Computed values

At the DFT-HSE06 level, Zn_{Bi} in Bi2Ge3O9 (space group P6_3/m) (1 of 4 replaced) shows a calculated maximum gap around the Fermi energy of 4.174 eV, a calculated electronic gap between occupied and empty levels of 0.298 eV and a largest atomic spin magnetic moment of 0.122 Bohr magnetons. At the DFT-r2SCAN level, Ta2TiSi2C5 (space group P3m1) shows a lattice constant a of 3.239 Å and a lattice parameter c of 13.62 Å. At the M06-SX level, neutral Vac_{Se} (next to 4 Pb and 2 Sn) in Pb2SnSeTe2 (space group P1) (supercell size: 24 atoms) shows a calculated electronic gap between occupied and empty levels of 0.085 eV. According to r2SCAN+D4+SOC, a (001) slab of BaCuBSe3 (space group C2/m) (14.1 Å thick layer) has an IP of 4.47 eV. At the optPBE-vdW level, a (010) slab of germanium disulfide (GeS2) (space group Fdd2) (15.0 Å thick layer) shows an EA of 4.74 eV. At the DFT-PBEsol level, neutral Vac_{C} (site 3 of 6) in Hf3ZrC3N (space group Cm) (48-atom supercell, elemental reference states) (remark: doubtful: it relaxed to a cell whose proportions differ from the given one's by over 8%) shows a defect formation enthalpy ΔHf of 1.58 eV. According to rMS-RPBEl, a (10-10) slab of Mg5Bi (space group P-62m) (4.8 Å thick layer) (remark: doubtful: it includes the strain energy of another functional's geometry) has a surface formation energy of 0.71 J/m2. At the optB88-vdW level, S substituting for Te in VPt2Se4Te2 (space group C2/m) (1 in 6) shows a D(E) averaged from about 0.4 eV below to about 0.4 eV above EF of 0.452 states/eV per atom, a spin polarization P close to the Fermi level of 46.88 %, a total spin moment ms of the cell of 3.549 Bohr magnetons and a largest atomic spin magnetic moment of 1.754 Bohr magnetons. According to DFT-PBEsol, CrRh5 (space group Amm2) has a volume per atom of 13.1 Å³ per atom. At the SevenNet-l3i5+D3(BJ) (machine-learned potential) level, the (001) surface of CaBi2O4 (space group C2/m) (6.1 Å film) shows a surface formation energy of 0.40 J/m2. According to PET-OMAD-S (machine-learned potential), a (110) slab of ruthenium monoboride (RuB) (space group I4_1md) (9.0 Å thick layer) has a surface formation energy of 3.06 J/m2. According to MACE-MPA-0 (machine-learned potential), Re_{Ni} in face-centered cubic nickel (1 of 27 replaced) has a substitution energy E_sub of 0.11 eV.